Computed values

formula & symmetry & method & result \\
\hline
Zn2Si2As3P & C2 & r2SCAN & rms atomic displacement of zinc per Cartesian direction at 298 K 0.098 angstrom; rms atomic displacement of silicon per Cartesian direction at 298 K 0.080 angstrom; rms atomic displacement of arsenic per Cartesian direction at 298 K 0.081 angstrom; rms atomic displacement of phosphorus per Cartesian direction at 298 K 0.081 angstrom \\
MgHgS2 & Pna2_1 & r2SCAN & rms atomic displacement of magnesium per Cartesian direction at 298 K 0.123 angstrom; rms atomic displacement of mercury per Cartesian direction at 298 K 0.163 angstrom; rms atomic displacement of sulfur per Cartesian direction at 298 K 0.120 angstrom \\
V4MoS8 & P6_3/mmc & r2SCAN & rms atomic displacement of vanadium per Cartesian direction at 298 K 0.064 angstrom; rms atomic displacement of molybdenum per Cartesian direction at 298 K 0.066 angstrom; rms atomic displacement of sulfur per Cartesian direction at 298 K 0.071 angstrom \\
WOF3 & P2_12_12_1 & r2SCAN+U & rms atomic displacement of tungsten per Cartesian direction at 298 K 0.077 angstrom; rms atomic displacement of oxygen per Cartesian direction at 298 K 0.098 angstrom; rms atomic displacement of fluorine per Cartesian direction at 298 K 0.120 angstrom \\
MnGa2Te3S & P1 & r2SCAN+rVV10 & rms atomic displacement of manganese per Cartesian direction at 298 K 0.126 angstrom; rms atomic displacement of gallium per Cartesian direction at 298 K 0.115 angstrom; rms atomic displacement of tellurium per Cartesian direction at 298 K 0.114 angstrom; rms atomic displacement of sulfur per Cartesian direction at 298 K 0.116 angstrom \\
PbGa2O4 & Ama2 & r2SCAN & rms atomic displacement of lead per Cartesian direction at 298 K 0.102 angstrom; rms atomic displacement of gallium per Cartesian direction at 298 K 0.084 angstrom; rms atomic displacement of oxygen per Cartesian direction at 298 K 0.112 angstrom \\
AgCuCdGeSe4 & I-4 & r2SCAN+rVV10 & rms atomic displacement of silver per Cartesian direction at 298 K 0.186 angstrom; rms atomic displacement of copper per Cartesian direction at 298 K 0.153 angstrom; rms atomic displacement of cadmium per Cartesian direction at 298 K 0.148 angstrom; rms atomic displacement of germanium per Cartesian direction at 298 K 0.104 angstrom; rms atomic displacement of selenium per Cartesian direction at 298 K 0.124 angstrom \\
KNaTeO3·3H2O & P31c & r2SCAN & rms atomic displacement of potassium per Cartesian direction at 298 K 0.141 angstrom; rms atomic displacement of sodium per Cartesian direction at 298 K 0.127 angstrom; rms atomic displacement of hydrogen per Cartesian direction at 298 K 0.174 angstrom; rms atomic displacement of tellurium per Cartesian direction at 298 K 0.108 angstrom; rms atomic displacement of oxygen per Cartesian direction at 298 K 0.140 angstrom \\
RbGa3 & I-4m2 & r2SCAN & rms atomic displacement of rubidium per Cartesian direction at 298 K 0.138 angstrom; rms atomic displacement of gallium per Cartesian direction at 298 K 0.106 angstrom \\
MgPtTaO6 & P4_2nm & r2SCAN & rms atomic displacement of magnesium per Cartesian direction at 298 K 0.072 angstrom; rms atomic displacement of platinum per Cartesian direction at 298 K 0.050 angstrom; rms atomic displacement of tantalum per Cartesian direction at 298 K 0.065 angstrom; rms atomic displacement of oxygen per Cartesian direction at 298 K 0.075 angstrom \\
BaAg2VS4 & I222 & r2SCAN & rms atomic displacement of silver per Cartesian direction at 298 K 0.180 angstrom; rms atomic displacement of barium per Cartesian direction at 298 K 0.126 angstrom; rms atomic displacement of vanadium per Cartesian direction at 298 K 0.119 angstrom; rms atomic displacement of sulfur per Cartesian direction at 298 K 0.131 angstrom \\
rhodium tetrafluoride (RhF4) & P2_1/c & r2SCAN+rVV10 & rms atomic displacement of rhodium per Cartesian direction at 298 K 0.084 angstrom; rms atomic displacement of fluorine per Cartesian direction at 298 K 0.118 angstrom \\
TiSn(PO4)2 & P2_1/m & r2SCAN & rms atomic displacement of titanium per Cartesian direction at 298 K 0.078 angstrom; rms atomic displacement of tin per Cartesian direction at 298 K 0.104 angstrom; rms atomic displacement of phosphorus per Cartesian direction at 298 K 0.079 angstrom; rms atomic displacement of oxygen per Cartesian direction at 298 K 0.101 angstrom \\
copper aluminum diselenide (CuAlSe2) & R3m & r2SCAN & rms atomic displacement of copper per Cartesian direction at 298 K 0.161 angstrom; rms atomic displacement of aluminum per Cartesian direction at 298 K 0.105 angstrom; rms atomic displacement of selenium per Cartesian direction at 298 K 0.106 angstrom \\
Rb2TiTeO6 & R3 & r2SCAN & rms atomic displacement of rubidium per Cartesian direction at 298 K 0.115 angstrom; rms atomic displacement of titanium per Cartesian direction at 298 K 0.081 angstrom; rms atomic displacement of tellurium per Cartesian direction at 298 K 0.073 angstrom; rms atomic displacement of oxygen per Cartesian direction at 298 K 0.098 angstrom \\
Ba2OS & Pmn2_1 & r2SCAN+rVV10 & rms atomic displacement of barium per Cartesian direction at 298 K 0.107 angstrom; rms atomic displacement of oxygen per Cartesian direction at 298 K 0.126 angstrom; rms atomic displacement of sulfur per Cartesian direction at 298 K 0.106 angstrom \\
ferroelectric lithium tantalate & - & r2SCAN & rms atomic displacement of lithium per Cartesian direction at 298 K 0.120 angstrom; rms atomic displacement of tantalum per Cartesian direction at 298 K 0.057 angstrom; rms atomic displacement of oxygen per Cartesian direction at 298 K 0.076 angstrom \\
RbPbIO6 & P6_322 & r2SCAN & rms atomic displacement of rubidium per Cartesian direction at 298 K 0.138 angstrom; rms atomic displacement of lead per Cartesian direction at 298 K 0.102 angstrom; rms atomic displacement of iodine per Cartesian direction at 298 K 0.093 angstrom; rms atomic displacement of oxygen per Cartesian direction at 298 K 0.118 angstrom \\
Cu2ZnSnSe3S & Cm & r2SCAN & rms atomic displacement of copper per Cartesian direction at 298 K 0.131 angstrom; rms atomic displacement of zinc per Cartesian direction at 298 K 0.114 angstrom; rms atomic displacement of tin per Cartesian direction at 298 K 0.096 angstrom; rms atomic displacement of selenium per Cartesian direction at 298 K 0.100 angstrom; rms atomic displacement of sulfur per Cartesian direction at 298 K 0.100 angstrom \\
Ag2CdSnSe2S2 & Fmm2 & r2SCAN+rVV10 & rms atomic displacement of silver per Cartesian direction at 298 K 0.233 angstrom; rms atomic displacement of cadmium per Cartesian direction at 298 K 0.162 angstrom; rms atomic displacement of tin per Cartesian direction at 298 K 0.121 angstrom; rms atomic displacement of selenium per Cartesian direction at 298 K 0.164 angstrom; rms atomic displacement of sulfur per Cartesian direction at 298 K 0.149 angstrom \\
Cu2Ga2Te3S & C2 & r2SCAN+rVV10 & rms atomic displacement of copper per Cartesian direction at 298 K 0.122 angstrom; rms atomic displacement of gallium per Cartesian direction at 298 K 0.103 angstrom; rms atomic displacement of tellurium per Cartesian direction at 298 K 0.096 angstrom; rms atomic displacement of sulfur per Cartesian direction at 298 K 0.097 angstrom \\
Ag5CuF8 & I-4 & r2SCAN & rms atomic displacement of silver per Cartesian direction at 298 K 0.153 angstrom; rms atomic displacement of copper per Cartesian direction at 298 K 0.129 angstrom; rms atomic displacement of fluorine per Cartesian direction at 298 K 0.164 angstrom \\
BaAu2(SO4)4 & C2/m & r2SCAN & rms atomic displacement of barium per Cartesian direction at 298 K 0.122 angstrom; rms atomic displacement of gold per Cartesian direction at 298 K 0.118 angstrom; rms atomic displacement of sulfur per Cartesian direction at 298 K 0.126 angstrom; rms atomic displacement of oxygen per Cartesian direction at 298 K 0.150 angstrom \\
BaGa2Se4 & I422 & r2SCAN+rVV10 & rms atomic displacement of barium per Cartesian direction at 298 K 0.118 angstrom; rms atomic displacement of gallium per Cartesian direction at 298 K 0.110 angstrom; rms atomic displacement of selenium per Cartesian direction at 298 K 0.114 angstrom \\